Task: estimate the r2SCAN meta-GGA result for AuPO₄ in C2/c, #15.
Answer: density 5.70 g/cm3, E_hull (compound itself excluded from the hull) -123 meV/atom and cohesive energy E_c 4.46 eV/atom

Q: What does r²SCAN+U give for NbMnBr₆ in P-31m, #162?
A: The density is 4.05 g/cm3.

Q: What does r2SCAN meta-GGA give for ordered Sr₁.₅Ca₁.₅Mn₂O₇ in Cm, #8?
A: The density is 4.96 g/cm3, the E_hull (compound itself excluded from the hull) is 31 meV/atom and the cohesive energy E_c is 5.38 eV/atom.

Q: What does r2SCAN meta-GGA give for MgCr7Rh2 in P4/mmm?
A: The density is 7.31 g/cm3, the E_hull (compound itself excluded from the hull) is 43 meV/atom, the cohesive energy E_c is 3.78 eV/atom and the Fermi-level density of states is 0.41 per eV per atom.

Task: estimate the r2SCAN meta-GGA result for Ar₂NaIF₆ in Fm-3m, #225.
Answer: density 3.25 g/cm3, E_hull (compound itself excluded from the hull) 58 meV/atom and cohesive energy E_c 2.31 eV/atom

Q: What does DFT (PBE) give for TlCsSe in P6₃mc, #186?
A: The density is 5.39 g/cm3, the E_hull (compound itself excluded from the hull) is 35 meV/atom and the cohesive energy E_c is 2.53 eV/atom.

Task: estimate the DFT (PBE) result for NbLuCS in R3m, #160.
Answer: density 8.63 g/cm3, E_hull (compound itself excluded from the hull) 113 meV/atom, cohesive energy E_c 6.60 eV/atom and Fermi-level density of states 0.06 per eV per atom

Task: estimate the r²SCAN+U result for Co₂SmBaO₅ in P4/mmm, #123.
Answer: density 6.94 g/cm3, E_hull (compound itself excluded from the hull) 14 meV/atom and Fermi-level density of states 0.11 per eV per atom

Task: estimate the r2SCAN meta-GGA result for BeCuAs in F-43m, #216.
Answer: density 5.74 g/cm3, E_hull (compound itself excluded from the hull) 182 meV/atom and cohesive energy E_c 3.50 eV/atom

Q: What does r²SCAN+rVV10 give for tetragonal NbYO₄?
A: The density is 5.56 g/cm3, the E_hull (compound itself excluded from the hull) is -114 meV/atom and the cohesive energy E_c is 7.27 eV/atom.
In experiments on it, the density is 5.7 g/cm³ (fergusonite, tetragonal, natural mineral).

Task: estimate the r²SCAN+rVV10 result for RbTlS in Pnma.
Answer: density 5.52 g/cm3, E_hull (compound itself excluded from the hull) -56 meV/atom and cohesive energy E_c 2.97 eV/atom

Task: estimate the r²SCAN+rVV10 result for BiSrO₂Cl in I4₁/amd, #141.
Answer: density 6.06 g/cm3, E_hull (compound itself excluded from the hull) 34 meV/atom and cohesive energy E_c 4.56 eV/atom